Simulation summary

Calculations on triclinic NaIn<sub>2</sub>TiBr<sub>6</sub> (P-1) with hybrid DFT (HSE06) yield a computed energy band gap of 2.3 eV.

With hybrid DFT (HSE06), we obtain for tetragonal Pt<sub>2</sub>NiGe (P4/mmm) a computed energy band gap of 0.0 eV.

With hybrid DFT (HSE06), we obtain for RuOsSb4 (P2/m) a computed energy band gap of 0.6 eV.

With DFT (r2SCAN), we obtain for tetragonal ordered Sr<sub>0.75</sub>Ca<sub>0.25</sub> (I4/mmm) a computed energy band gap of 0.0 eV.

With hybrid DFT (HSE06), we obtain for La6SiTe5 (C2/m) a computed energy band gap of 0.0 eV.

With hybrid DFT (HSE06), we obtain for Ca3Mn3(AsO4)4 (P21/c) a computed energy band gap of 3.8 eV.

With hybrid DFT (HSE06), we obtain for CuInHfS3 (Cmcm) a computed energy band gap of 1.5 eV.

With hybrid DFT (HSE06), we obtain for monoclinic AmS<sub>3</sub> (P2<sub>1</sub>/m) a computed energy band gap of 0.0 eV.

Calculations on rhombohedral Li<sub>2</sub>MnSnBr<sub>6</sub> (R3) with hybrid DFT (HSE06) yield a computed energy band gap of 3.7 eV.

With hybrid DFT (HSE06), we obtain for trigonal TlNpTiO<sub>6</sub> (P312) a computed energy band gap of 2.3 eV.

Calculations on triclinic C<sub>30</sub>H<sub>22</sub>F<sub>10</sub>N<sub>2</sub>O<sub>4</sub> (P-1) with hybrid DFT (HSE06) yield a computed energy band gap of 3.5 eV.

Calculations on rhombohedral KAgSn<sub>2</sub>I<sub>6</sub> (R3) with r2SCAN+rVV10 yield a computed energy band gap of 1.6 eV.

With hybrid DFT (HSE06), we obtain for monoclinic Na<sub>2</sub>Cr<sub>2</sub>SbS<sub>6</sub> (C2/m) a computed energy band gap of 0.6 eV.

With hybrid DFT (HSE06), we obtain for triclinic Ba<sub>2</sub>PuO<sub>5</sub>(OH) (P1) a computed energy band gap of 3.2 eV.

With r2SCAN+U, we obtain for tetragonal CH<sub>3</sub>CeO<sub>7</sub>S (P4<sub>1</sub>) a computed energy band gap of 2.0 eV.

Calculations on monoclinic SrPdPuS<sub>3</sub> (P2<sub>1</sub>/m) with DFT (r2SCAN) yield a computed energy band gap of 0.0 eV.

Calculations on AgCmTe2 (P-421m) with hybrid DFT (HSE06) yield a computed energy band gap of 1.5 eV.

With DFT (r2SCAN), we obtain for monoclinic Ni<sub>2</sub>Zn (C2/m) a computed energy band gap of 0.0 eV.

Calculations on orthorhombic BiCu<sub>2</sub>O<sub>2</sub>(PO<sub>4</sub>) (Pnma) with hybrid DFT (HSE06) yield a computed energy band gap of 3.6 eV.

Calculations on monoclinic BaSr<sub>4</sub>Au<sub>2</sub> (P2<sub>1</sub>/m) with DFT (r2SCAN) yield a computed energy band gap of 0.0 eV.

With hybrid DFT (HSE06), we obtain for triclinic Fe<sub>11</sub>O<sub>12</sub> (P-1) a computed energy band gap of 1.8 eV.

Calculations on triclinic C<sub>11</sub>H<sub>14</sub>N<sub>2</sub>O<sub>5</sub> (P-1) with r2SCAN+rVV10 yield a computed energy band gap of 2.5 eV.

With hybrid DFT (HSE06), we obtain for orthorhombic Y<sub>2</sub>CuInSe<sub>4</sub> (Cmcm) a computed energy band gap of 1.1 eV.

Calculations on Ti(IO3)4 (P-1) with hybrid DFT (HSE06) yield a computed energy band gap of 3.8 eV.

Calculations on monoclinic Ca<sub>3</sub>CoNb<sub>2</sub>O<sub>9</sub> (P2<sub>1</sub>/c) with hybrid DFT (HSE06) yield a computed energy band gap of 3.7 eV.

Calculations on triclinic C<sub>15</sub>H<sub>18</sub>ClNO<sub>2</sub> (P-1) with hybrid DFT (HSE06) yield a computed energy band gap of 4.4 eV.

Calculations on tetragonal VCr<sub>4</sub>Al (P4/mmm) with hybrid DFT (HSE06) yield a computed energy band gap of 0.0 eV.

Calculations on triclinic C<sub>14</sub>H<sub>12</sub>BrNO (P-1) with hybrid DFT (HSE06) yield a computed energy band gap of 2.8 eV.

Calculations on monoclinic ordered AgBSe<sub>1.5</sub>S<sub>0.5</sub> (C2) with GW (G₀W₀@r2SCAN) yield a computed energy band gap of 2.8 eV.

With hybrid DFT (HSE06), we obtain for monoclinic C<sub>2</sub>H<sub>6</sub>CsNO<sub>4</sub>S<sub>2</sub> (P2<sub>1</sub>/c) a computed energy band gap of 7.4 eV.

Calculations on monoclinic Ru(Se<sub>2</sub>O<sub>5</sub>)(SeO<sub>4</sub>) (Cc) with hybrid DFT (HSE06) yield a computed energy band gap of 2.1 eV.

With DFT (r2SCAN), we obtain for orthorhombic Ba<sub>3</sub>Pt<sub>2</sub>Ga<sub>9</sub> (Immm) a computed energy band gap of 0.0 eV.